We ran LAK on Al2As2GaP [#119] and found that its computed band gap is 2.1 eV. When NbRuZn2 [#123] is calculated with HISS+SOC, the computed band gap is 0.0 eV. We ran AM05 on VRh2Ni [P4/mmm] and found that its computed band gap is 0.0 eV. We ran rSCAN on Cu3RbSSe [#156] and found that its computed band gap is 1.5 eV. When Cs2ScAlTe4 [C2] is calculated with LC-ωPBE, the computed band gap is 7.4 eV. When Al2AsO8P [#65] is calculated with DFT-HSE06, the computed band gap is 4.0 eV. We ran DFT-PBEsol on As2Co2Ta [#164] (lattice parameters set to TaCo2P2 values) and found that its computed band gap is 0.0 eV. When Mn2Ta [#139] is calculated with WC, the computed band gap is 0.0 eV. We ran DFT-HSE06 on cubic antiperovskite AuCa3N (-2.4% [001] uniaxial strain) and found that its computed band gap is 0.0 eV. We ran DFT-HSE06 on CrGe4 [#229] and found that its computed band gap is 0.0 eV. When Cu4Hg [#87] (+1% [110] uniaxial strain) is calculated with DFT-PBEsol, the computed band gap is 0.0 eV. We ran DFT-HSE06 on F6RbTa [#225] (-1% [001] uniaxial strain) and found that its computed band gap is 8.8 eV.